Computed values

vdW-DF gives the (111) surface of vacancy-ordered double perovskite Rb2PdCl6 (space group Fm-3m, #225) (slab thickness = 17.1 Å) (remark: doubtful: it includes the strain energy of another functional's geometry) an E_surf of 0.22 J/m².
GGA-PBE predicts that neutral Vac_{Ca} in C15 CaAl2 (24-site supercell) has a DOS near EF (about ±0.4 eV) of 0.539 states/eV per atom.
r²SCAN gives the (10-10) surface of intermetallic NaHg2 (space group P6/mmm, #191) (slab thickness = 9.0 Å) a theoretical bandgap of 0.00 eV. Experiment gives bulk NaHg2 (hexagonal, P6/mmm) a band gap of 0 eV (a metal, no gap).
r²SCAN+D3(BJ) predicts that neutral Vac_{Te} (site 2 of 2) in ThTe2I2 (space group C2/m, #12) (30-atom cell, chemical potentials of the pure elements) has a formation energy of 0.69 eV.
GGA-PBEsol gives a neutral Pd-on-Fe antisite (next to 4 Co, 4 Fe, 2 Ni and 2 Pd) in Fe6Co3PdNi2 (space group Cmmm) (24-atom cell) a DOS near EF (about ±0.4 eV) of 1.015 states/eV per atom, a spin polarization near the Fermi level of -38.45 %, a net spin magnetisation per cell of 41.48 μ_B and a largest atomic spin magnetic moment of 2.706 μ_B.
HSE06@PBE gives the (010) surface of Sn2GeSeTe2 (space group P21/m) (8.7 Å film) an electron affinity of 3.85 eV.
DFT-LDA gives scandium iron chloride (ScFeCl6) (space group R3, #146) (remark: doubtful) a directionally averaged hole effective mass (harmonic mean) of 3.429 m0.
PET-MAD-S 1.6 (machine-learned potential) gives lead cadmium zinc selenide (PbCd2Zn3Se6) (space group Cm, #8) a ΔEf of -0.73 eV per atom.